DFT-PBE gives an atomically thin sheet of ordered GeTe0.5S0.5 a mixing enthalpy ΔH_mix with respect to GeTe and GeS in the same 2D structure of 21.25 meV/atom. DFT-PBE predicts that an atomically thin sheet of Ge6Te5S has a mixing enthalpy ΔH_mix with respect to GeTe and GeS in the same 2D structure of 10.82 meV/atom. DFT-PBE gives an atomically thin sheet of Ge6TeS5 a mixing enthalpy ΔH_mix with respect to GeTe and GeS in the same 2D structure of 14.59 meV/atom.